Computed values

CCSD(T)//ωB97X-D3(BJ) gives the gas-phase dissociative ionization e⁻ + WO2Me2 → WO2Me⁺ + CH3 + 2 e⁻ (remark: not checked against measurements; some of this molecule's thresholds have a large triples correction) a thermochemical threshold energy at 0 K of 12.02 eV.
DFT (r2SCAN) gives an extra Al atom in amorphous SrTiO3 (charge +3, mean over cells) (remark: a learned potential made the glass) a Bader charge of Al (at the transition state of migration) of 2.54 e, a net spin moment (at the transition state of migration) of 0 μB, a distance from Al to its nearest atom (at the transition state of migration) of 1.71 Å and a strain energy of the glass (at the transition state of migration) of 7.96 eV.